Simulation summary

Compound  Space group  Case  Theory  Remark  Result
an As dangling bond (backed by one As, one Ga and one In) near the interface of Al2O3 on As-terminated In0.5Ga0.5As(001)  -  1.3 Å into the In0.5Ga0.5As from interface 1, the upper As-terminated (001) face of In0.5Ga0.5As against Al2O3, total charge 0, reaction: As-H + H2O → As-OH + H2  r2SCAN+rVV10  one path at one site in one model; an end point may not be fully relaxed; the path dips below its end; not checked against measurements  energy of the final state relative to the neutral passivated site alone and H2O in the gas -0.19 eV
the gas-phase dissociative electron attachment e⁻ + SiH3F → SiH2F + H⁻  -  -  PBE0-D3(BJ)//ωB97X-D3(BJ)  not checked against measurements  thermochemical threshold energy at 0 K 3.20 eV
boron carbide (B₄C)  #8  Ta at an interstitial site  DFT-HSE06  a lower state may be missing; spin-orbit coupling matters here, and is left out; less sure for a partly filled d or f shell; the host's gap may be too narrow; this method missed its lab check  transition level above valence band (+3/+1) 0.90 eV; transition level below conduction band (+3/+1) 2.89 eV; transition level above valence band (+1/-1) 2.32 eV; transition level below conduction band (+1/-1) 1.48 eV; transition level above valence band (-1/-3) 3.06 eV; transition level below conduction band (-1/-3) 0.74 eV
Ga-Zn-O in the amorphous phase (Ga:Zn at. ratio 2:1)  -  Ga atom (bonded to 4 O; 3.25 Å from the defect) at interstitial H (charge -1; as H on metal; nearest metals Ga at 1.7 Å, Ga at 1.8 Å, Ga at 3.2 Å, Ga at 3.3 Å and Ga at 3.6 Å)  HSE06 on r2SCAN geometries  such values missed their lab check; a learned potential made the glass; usually not the lowest form at this charge; includes a lasting rearrangement of the glass  quadrupole coupling C_Q of ⁷¹Ga 24.4 MHz
amorphous InGaZnO_x (In/Ga/Zn molar ratio 1/1/2)  -  Ga atom (bonded to 4 O at 1.81 to 1.91 Å), quenched sample no. 1, free of defects  LAK on r2SCAN geometries  such values missed their lab check; a learned potential made the glass  quadrupole coupling C_Q of ⁷¹Ga -17.3 MHz
reaction Mo((CH3)3CN)(N(CH3)2)2* → Mo((CH3)3CN)(N(CH3)2)* + N(CH3)2* on Mo(110)  -  -  rev-vdW-DF2  this method puts whole depositions too far uphill  reaction energy (each species adsorbed separately) -0.39 eV
palladium monosilicide (PdSi)  #62  Si self-interstitial  DFT-r2SCAN  not checked against measurements; its lowest form is Si on Pd's site plus Pd interstitial  effective formation energy (stoichiometric crystal at 300 °C) 2.47 eV; binding energy (positive if they attract) (Si on Pd's site and Pd interstitial) 1.07 eV
aqueous-phase [Ta(C₄H₄O₅)(OH)₃(H₂O)]  -  octahedral, singlet, ligand bound by 1 alcohol O and 1 carboxyl O, protonated at carboxyl O; ligand, in any protonation state: L-malate  ωB97M-V/SMD//B3LYP-D4 with 12 explicit outer waters  -  total intrinsic atomic orbital charge on the outer waters 0.18 e